Computed values

Crystal & Space group & Case & Method & Result \\
\hline
BaIr$_{2}$As$_{2}$ & C2/c & Ir-193 Mossbauer data & r2SCAN meta-GGA & chemical isomer shift of Ir relative to iridium metal -0.36 mm/s \\
Bi$_{2}$FeF$_{11}$ & Ibam & - & HSE06 hybrid DFT & largest sphere-integrated Fe moment magnitude 4.03 μ_B; largest sphere-integrated F moment magnitude 0.11 μ_B \\